DFT results

HSE12s run on SnNi₄Sr₂As₃ [P4̄m2, tetragonal], Sn-site Bi (BiSn), 1 of 4 replaced finished: density of states within about 0.4 eV of the Fermi level = 0.423 states/eV per atom
PET-OMat-S (machine-learned potential) run on Pt₃NiV₂Si₆ [Fmm2, orthorhombic] finished: formation energy = -0.4 eV per atom
DD-PBE0 run on Bi₂Ge₃O₉ [P6₃/m, hexagonal] finished: calculated widest gap near the Fermi level = 5.348 eV, calculated gap between filled and empty levels = 5.348 eV
SCAN run on Rh₂MoZr₃ [P4/mmm, tetragonal] finished: density of states within about 0.4 eV of the Fermi level = 0.625 states/eV per atom
HSE06 run on InIrSc₂O₈ [Cmmm, orthorhombic], neutral O monovacancy (VO) (next to 1 In, 1 Ir and 1 Sc), 24-atom supercell, referenced to the pure elements (remark: doubtful: it includes the strain energy of another functional's geometry) finished: formation energy = 1.2 eV
PBEsol run on HfTi7C2N2 [Pmm2] finished: density of states within about 0.4 eV of the Fermi level = 0.581 states/eV per atom
HSE06 run on Ti₆GeSi₂ [P31m, trigonal] finished: density of states within about 0.4 eV of the Fermi level = 0.445 states/eV per atom
SevenNet-l3i5 (machine-learned potential) run on Ni₃Pd₃Co₄ [P3m1, trigonal] finished: bulk modulus = 195 GPa
r²SCAN run on Bi₄Ba₃O₁₂ [Im3̄, cubic] finished: density of states within about 0.4 eV of the Fermi level = 0.077 states/eV per atom
DD-RSH-CAM run on TaVO5 [Pnma] finished: calculated widest gap near the Fermi level = 5.006 eV, calculated gap between filled and empty levels = 5.006 eV
rev-vdW-DF2 run on AlZr₄C₂Sb [P6̄m2, hexagonal] finished: density of states within about 0.4 eV of the Fermi level = 0.430 states/eV per atom
PBEsol run on In₂Co [Fddd, orthorhombic], (100) surface plane, 6.4-Å-thick slab finished: largest spin moment on one atom = 1.252 μB
HSE12 run on Pb₂HgSr₄ [R3̄m, rhombohedral], (112̄0) surface plane, 8.5-Å-thick slab finished: electron affinity = 2.9 eV
PET-OMat-S (machine-learned potential) run on Cu₈Ni [I4/mmm, tetragonal] finished: formation energy = 0.0 eV per atom
HSE06 run on Cu₈Pt [I4/mmm, tetragonal], (001) surface plane, 5.4-Å-thick slab (remark: doubtful: it includes the strain energy of another functional's geometry) finished: surface energy = 1.4 J/m²
HSE06 run on Ag₄GeSb₃Te₈ [R3̄m, rhombohedral], Te-site Se (SeTe) (next to 3 Ag and 3 Sb), 6.25% Se doping finished: density of states within about 0.4 eV of the Fermi level = 0.219 states/eV per atom
LDA run on CaB₂C₂ [I4/mcm, tetragonal], (100) surface plane, 10.7-Å-thick slab finished: ionization potential = 5.4 eV
HSE06 run on AlZn₂NO₂ [Cmc2₁, orthorhombic], Zn-site Cu (CuZn), 1 of 12 replaced (remark: doubtful: it includes the strain energy of another functional's geometry) finished: substitution energy = 2.1 eV
PBEsol run on Al₄GaSc₃N₈ [Cm, monoclinic], Sc-site Sr (SrSc) (site 1 of 3), 1 of 6 replaced finished: net spin moment of the cell = 1 μB, largest spin moment on one atom = 0.388 μB
HSE06 run on Pt₂CoFe [I4/mmm, tetragonal], (100) surface plane, 7.5-Å-thick slab (remark: doubtful: it includes the strain energy of another functional's geometry) finished: surface energy = 2.3 J/m²
PET-OMat-S (machine-learned potential) run on Ni₂PtRh₃Co₂ [Cm, monoclinic] finished: volume = 13 Å³ per atom
PBEsol run on RhCo3Pt [R3m], (11-20) surface, 3.9 Å film finished: work function = 4.8 eV
HSE06 run on K2CdGeSe4 [I-4], (100) surface, 7.5 Å film finished: calculated smallest direct gap = 2.456 eV
optB88-vdW run on Ir₂LaO₆ [P3̄1m, trigonal] finished: net magnetic moment = 0.2 μB per atom
PBEsol run on Hf2ZrC3 [P-3m1], neutral Zr vacancy, 36-atom cell, from the pure elements finished: formation energy = 9.8 eV
PBEsol run on GaCuZr₄ [I422, tetragonal] finished: volume = 19 Å³ per atom
HISS run on InLa₃Mg₂ [P4/mmm, tetragonal], (110) surface plane, 5.5-Å-thick slab finished: calculated band gap = 0.0 eV
HISS run on BiAg₅Sc₆ [Immm, orthorhombic] finished: density of states within about 0.4 eV of the Fermi level = 0.507 states/eV per atom
PET-OMAD-S (machine-learned potential) run on Nb₂Ta₄HfC₇ [P1̄, triclinic], neutral Nb monovacancy (VNb), 28-atom supercell, referenced to the pure elements finished: formation energy = 4.9 eV
HSE06 run on ZnBeCu₄Ge₂Se₆Te₂ [Pm, monoclinic] (remark: doubtful: it includes the strain energy of another functional's geometry) finished: formation energy = -0.4 eV per atom
AM05 run on Cu₄AgCa₂As₃ [P4̄m2, tetragonal], neutral Ca monovacancy (VCa), 30-atom supercell, referenced to the pure elements (remark: doubtful: it includes the strain energy of another functional's geometry) finished: formation energy = 3.7 eV
HSE06 run on Pd₂Ca₅ [P1̄, triclinic], Ca-site Ta (TaCa) (4-fold site), 1 of 20 replaced finished: density of states within about 0.4 eV of the Fermi level = 0.587 states/eV per atom